HfK$_{2}$Li$_{2}$Se$_{4}$ (010) in C2/m, slab thickness = 8.0 Å; PBEsol; VBM depth below vacuum 4.33 eV
NbRh, (101) film, about 11 Å thick, with V for the outermost Nb; HSEsol; computed E$_{gap}$ 0.00 eV
BaO$_{2}$Y$_{2}$ in I4/mmm; r2SCAN; DOS within ~0.2 eV of E$_{F}$ 0.521 states/eV per atom
Co$_{3}$Ni$_{4}$Pd in Pm, Rh incorporated on the Co sublattice (Rh$_{\mathrm{Co}}$) (next to 6 Co, 5 Ni and 1 Pd), 1 out of 12; PBEsol; unit-cell parameter a 4.326 angstrom; b lattice parameter 2.521 angstrom; c-axis length 8.172 angstrom; mean dopant–neighbour distance over the 12 closest atoms 2.545 angstrom; per-atom volume change ΔV/V$_{0}$ 1.069 %